Simulation summary

crystal  space group  case  theory  maximum host-atom displacement [Å]
PtPd3  I4/mmm  neutral H interstitial, 32-atom cell  r2SCAN  0.045
Sr2CaPt6PdB2  P-1, #2  neutral V_Pt defect, supercell size: 36 atoms  r2SCAN  0.123
HfCo2P2  P-3m1, #164  neutral N_i defect, supercell size: 30 atoms  r2SCAN  0.569
La4Zn2In  R-3m  neutral O interstitial, 28-atom cell  PBEsol  1.088
LaRh6Se8  R-3, #148  neutral C_i defect, supercell size: 30 atoms  r2SCAN  1.112
Nb3W5  Im-3m, #229  neutral H_i defect, supercell size: 32 atoms  r2SCAN  0.061
V3P  I-4, #82  neutral H_i defect, supercell size: 32 atoms  r2SCAN  0.074
LaRu2In2B  P4/mmm, #123  neutral V_Ru defect, supercell size: 24 atoms  r2SCAN  0.343
Cd5ZnS6  Pm  neutral Cd interstitial, 24-atom cell  r2SCAN  0.354
Ti2PtPd  Cmmm, #65  neutral O_i defect, supercell size: 32 atoms  r2SCAN  0.339
ordered Zr0.8Ti0.2C  R-3m, #166  neutral N_i defect, supercell size: 30 atoms  r2SCAN  0.292
Ba4LaSn3O12  Im-3m, #229  neutral V_O defect (next to 1 Sn), supercell size: 40 atoms  PBEsol  0.302
Ga6Al2N5P3  Cm, #8  neutral Ga_i defect, supercell size: 32 atoms  r2SCAN  0.277
ordered Sn0.1Ge0.3Si0.6  I-4m2, #119  neutral Ge_i defect, supercell size: 30 atoms  r2SCAN  0.104
NaAuPbSe2  P-1, #2  neutral Se_i defect, supercell size: 30 atoms  r2SCAN  0.980
YGaF6  Fm-3m, #225  neutral V_F defect, supercell size: 32 atoms  r2SCAN  0.277
MnPt8  I4/mmm  neutral C interstitial, 27-atom cell  PBEsol  0.088
SrCu3O4  Pm-3n, #223  neutral F_i defect, supercell size: 32 atoms  r2SCAN  0.411
Ba2AuSb  P4/mmm, #123  neutral Sb_i defect, supercell size: 32 atoms  PBEsol  0.718
Nb3C2  R-3c, #167  neutral H_i defect, supercell size: 40 atoms  r2SCAN  0.035
Ti4AlSiC2  P-6m2  neutral C interstitial, 32-atom cell  r2SCAN  0.156
Cd3Se2Te  I-4m2, #119  neutral Se_i defect, supercell size: 30 atoms  HSE06  1.165
In5Ga3P8  Cm  neutral O interstitial, 32-atom cell  r2SCAN  0.433
Ba9Ge4O  C2/m, #12  neutral Ge_i defect, supercell size: 28 atoms  r2SCAN  0.868